Simulation summary

Q: What does transition-state theory with Eckart tunneling on ωB97M-V//ωB97X-D3(BJ) (ωB97X-V for some structures) give for the gas-phase conversion of NiCl₂ to Ni(SiHCl₂)Cl via silylation by SiH₂Cl₂ with release of HCl (remark: not checked against measurements; needs a change of spin, so may be far slower; another path, which needs no crossing of spins, may set the rate)?
A: The log10 of the reaction probability per collision (100 °C, singlet path, high-pressure limit) is -15.4, the log10 of the reaction probability per collision (200 °C, singlet path, high-pressure limit) is -13.0, the log10 of the reaction probability per collision (300 °C, singlet path, high-pressure limit) is -11.5 and the log10 of the reaction probability per collision (400 °C, singlet path, high-pressure limit) is -10.3.

Q: What does r2SCAN meta-GGA give for boron on the gallium site at the undissociated screw dislocation in gallium arsenide in F-43m (Burgers vector 1/2⟨110⟩, line along ⟨110⟩, core structure: glide set, reconstructed with a double period, one defect per 16.0 Å of line) (remark: this method missed its lab check in Si)?
A: The binding energy to the dislocation (positive if they attract, charge 0) is 0.13 eV.

Q: What does HSE06 hybrid DFT give for the Si_Al–V_Al center in w-aluminum nitride (net spin 3 μB at charge +1 and 2 μB at charge 0) (remark: the spin is unsure)?
A: The transition level above valence band (+1/0) is 1.34 eV and the transition level below conduction band (+1/0) is 4.26 eV.

Task: estimate the r²SCAN+rVV10//rev-vdW-DF2 result for the reaction Al(CH3)* → Al* + CH3* on Al/Cu-terminated η2-CuAl(001) (axes b < c < a) (remark: this method puts whole depositions too far uphill).
Answer: reaction energy (each species adsorbed separately) -0.12 eV

Q: What does r2SCAN meta-GGA give for Sn at the Σ3 (111)[1-10] symmetric tilt grain boundary in bcc W (one solute atom per 0.70 nm²) (remark: only its sign was checked against measurements)?
A: The Rice-Wang change in the work of separation per solute atom (negative if embrittling) (solute at its most stable site on either fracture surface) is -1.97 eV and the change in the work of separation per area (solute at its most stable site on either fracture surface) is -0.45 J/m².

Task: estimate the r²SCAN+rVV10 result for one Na adatom on free-standing monolayer 1H-MoS₂ with two S vacancies, one per face at the closest possible separation, under 4% biaxial tensile strain (at the transition state for passing through) (remark: the spin state depends on the k-mesh; the highest hop lies on one face, not in the crossing).
Answer: Hirshfeld moment of Na 0.04 μB and net spin moment 1 μB

Task: estimate the HSE06 on r²SCAN geometries result for an O atom (bonded to 2 In and 1 Ga; 3.56 Å from the defect) at interstitial H (charge -1; as H on metal; nearest metals Ga at 1.6 Å, In at 2.4 Å, In at 3.1 Å, In at 3.3 Å and Ga at 3.6 Å) in non-crystalline In-Ga oxide of metal composition In:Ga = 3:1 (remark: such values missed their lab check; a learned potential made the glass; usually not the lowest form at this charge; includes a lasting rearrangement of the glass).
Answer: quadrupole coupling C_Q of ¹⁷O 5.70 MHz

Task: estimate the r2SCAN meta-GGA result for Gd on Zn's site in ZnInGaO4 in R3m (ordered model, charge +1).
Answer: distance from Gd to O (the nearest O) 2.15 Å, stretching force constant between Gd and O (the nearest O) 10.0 eV/Å², distance from Gd to O (the 2nd to 4th nearest O) 2.17 Å, stretching force constant between Gd and O (the 2nd to 4th nearest O) 9.9 eV/Å², distance from Gd to O (the 5th nearest O) 2.44 Å and stretching force constant between Gd and O (the 5th nearest O) 1.8 eV/Å²

Task: estimate the DFT-LDA result for monoclinic P21/c ZrO₂ with 6.25% cation-site Er doping and 1.56% of O sites vacant for charge compensation (clamped to the polar phase's (001) plane at +2% biaxial strain, in its own lowest orientation, one quasi-random Zr30Er2O63 cell) (remark: not checked against measurements).
Answer: energy relative to the polar Pca21 film -63.2 meV per formula unit

Q: What does PBEsol on HSE06 geometries give for Se on O's site in monoclinic ZrO2 in P21/c (charge +3, spin 1/2, on the O site with 3 Zr at a mean 2.09 Å, about C1 symmetry, nucleus: O with 1 Se at 2.04 Å and 3 Zr at 2.15 to 2.35 Å, 2.04 Å from the atom with the most spin) (remark: this charge is never the stable one)?
A: The isotropic ¹⁷O hyperfine coupling a is -16.7 MHz, the axial ¹⁷O hyperfine coupling b (A∥ = a + 2b) is -15.6 MHz, the quadrupole coupling eQVzz/h of ¹⁷O is -4.66 MHz and the net spin on the atom (in its Voronoi cell) is 0.100 electrons.

Task: estimate the RPBE on r²SCAN geometries result for vanadium impurity atoms dissolved in tantalum disilicide in P6₂22 (rich limits set by the pure elements or spontaneous vacancies, ignoring other compounds) (remark: the same calculation in r2SCAN missed its lab check; this route is in doubt).
Answer: equilibrium activation energy of diffusion by Ta vacancies, from its most stable site (Ta-rich) 8.24 eV and equilibrium activation energy of diffusion by Ta vacancies, from its most stable site (Si-rich) 6.91 eV

Q: What does r²SCAN+rVV10 + transition-state theory with a kT/h prefactor give for an O vacancy near the interface of amorphous SiO2 on monolayer MoS2 (3.2 Å into the amorphous SiO2 from interface 1, total charge +1, reaction: Si-H-Si → Si-Si + H on a nearby anion) (remark: one path at one site in one model; not checked against measurements)?
A: The log10 of the zero-point-corrected forward rate per second (at 125 °C) is -14.3 and the log10 of the zero-point-corrected forward rate per second (at 400 °C) is -3.0.

Q: What does PW6B95-D3(BJ) on a saddle from the learned potential OrbMol-v2 give for the gas-phase oxygen transfer NiCl2 + N2O → NiOCl2 + N2 (remark: not checked against measurements; DFT didn't confirm this saddle; a far lower saddle may exist)?
A: The transition-state electronic energy relative to the separated reactants (triplet path) is 192.8 kJ/mol.

Q: What does r²SCAN+rVV10//rev-vdW-DF2 give for the decomposition of adsorbed Al(CH₃CH(CH₂)CH₃)3Cl to adsorbed Al(CH₃CH(CH₂)CH₃)3 and adsorbed Cl on IrAl(110) terminated by both Al and Ir (remark: the same calculation in rev-vdW-DF2 missed its lab check; a bond is so stretched that an adsorbate may be little more than its pieces; the saddle has no imaginary mode on a rigid slab; the barrier may be too low, as DFT didn't follow the whole path)?
A: The activation barrier from the adsorbed reactant is 0.59 eV.

Task: estimate the r²SCAN+rVV10 result for the band of the Si-O stretch of OH bonded to Si (mixed with the antisymmetric Si-O stretch of OH bonded to Si; bend of OH bonded to Si; the higher in wavenumber of 2 such; one mode per cell) on a-SiO₂ terminated by OH at an areal density of 4.1 nm⁻² (1.5 nm² cell) (remark: one small patch, and a learned potential made the glass).
Answer: mean length of the stretching bonds 1.594 Å, Cartesian force constant between the bond's two atoms (along the bond) 32.4 eV/Å² and share of the named motion in the band 35 %

Q: What does BEEF-vdW on rev-vdW-DF2 geometries give for an ordered monolayer of the sulfonic acid C12H26O3S (R-SO3H → RSO3* + H*, R = dodecyl, H* on a surface anion) on pristine (110) surface of rutile GeO₂ (remark: not checked against measurements; sensitive to the slab's thickness; a small difference, which magnifies errors)?
A: The reaction energy per added molecule (on going from 2.80 to 3.74 per nm², negative if favourable) is -0.8 eV.

Q: What does r²SCAN molecular dynamics give for the recoil ejection of AlF from the surface of reconstructed F-terminated a-Al₂O₃ surface (kick along the outward normal to the group AlF as a whole, which has 3 Al-O bonds to the surface and whose Al lies 1.40 Å below the highest atom, 1.11 nm² cell at 0 K) (remark: not checked against measurements; a learned potential made the glass)?
A: The outward kinetic energy left to the AlF once it has escaped (estimated after a recoil of 18.28 eV) is 2.05 eV and the outward kinetic energy left to the AlF once it has escaped (estimated after a recoil of 19.33 eV) is 3.65 eV.

Q: What does r2SCAN meta-GGA give for Cd_Mo in molybdenum monocarbide in P-6m2?
A: The Bader charge of Cd is 0.68 e, the magnetic moment of Cd is 0 μB, the relaxation volume is 4.6 Å³, the shortest Cd-C distance is 2.36 Å and the shortest Cd-Mo distance is 2.79 Å.

Q: What does optB86b-vdW on r²SCAN geometries give for vacancy-assisted Be migration in ditantalum nitride in P-31m (on Ta's site, paired with a vacancy of Ta) (remark: not checked against measurements; activation energies built on it missed their lab check)?
A: The migration barrier (within the (001) plane) is 3.15 eV, the upper bound on the migration barrier (in all three dimensions) is 3.39 eV and the top of the highest hop in which the guest moves (above the lowest guest-vacancy pair) is 3.15 eV.

Task: estimate the DFT (PBEsol) result for LaLuO₃ (perovskite) ((111) film at +2% biaxial strain, space group P21/c) (remark: not checked against measurements; 4f levels left out).
Answer: theoretical band gap 4.49 eV

Q: What does DD-PBE0 on HSE06 geometries give for the O_N–Si_B center in hexagonal boron nitride (at the measured lattice, charge +1, spin 1/2, about Cs symmetry, nucleus: N with 3 B at 1.45 to 1.46 Å, 2.91 Å from the atom with the most spin)?
A: The isotropic ¹⁴N hyperfine coupling a is 17.1 MHz, the axial ¹⁴N hyperfine coupling b (A∥ = a + 2b) is 5.17 MHz, the quadrupole coupling eQVzz/h of ¹⁴N is 0.09 MHz and the net spin on the atom (in its Voronoi cell) is 0.103 electrons.

Q: What does r2SCAN meta-GGA give for an In atom (bonded to 5 O and 1 H; to 6 O without the defect; 2.06 Å from the defect) at an O vacancy holding two H (charge +2; as one H on metal and a hydroxyl; the missing O was bonded to 3 In and 1 Zn; nearest metals In at 2.1 Å, In at 2.3 Å, Zn at 2.3 Å, In at 2.6 Å and Ga at 3.3 Å) in In-Ga-Zn oxide (amorphous, 4:1:1 metal atomic ratio) (remark: not checked against measurements; a learned potential made the glass; without the cell's charged background, about 0.2 eV higher per unit of positive charge; with the core hole its sign may differ)?
A: The initial-state In 1s binding-energy shift (relative to its element's mean in the defect-free film) is 0.20 eV and the initial-state In 1s binding-energy shift (relative to the same atom without the defect) is 0.65 eV.

Q: What does r²SCAN-D4/SMD//B3LYP-D4 give for the aqueous cleavage of the Ge-N bond of GeF3-NHGe(OH)3 (a cluster model of the oxidised surface of a nitride of Ge) by H2O2 (keeping its O-O bond) (3 further explicit waters, etchant at 1 mol/L, associative path) (remark: this method missed its lab check; in ωB97M-V/SMD it lies below a neighboring minimum, so is no barrier from that side)?
A: The Gibbs energy of the second transition state relative to the separated reactants (H transfer, 25 °C) is -19.1 kJ/mol and the Gibbs energy of the fifth transition state relative to the separated reactants (H transfer, 25 °C) is -71.5 kJ/mol.

Q: What does HSE06 hybrid DFT give for 2% biaxially tensile-strained free-standing ML 2H-WSe₂ containing one Ti_W defect (remark: a charge is only barely stable)?
A: The most stable charge with Fermi level in mid gap is -1 e, the highest stable charge is 0.00 e and the lowest stable charge is -2 e.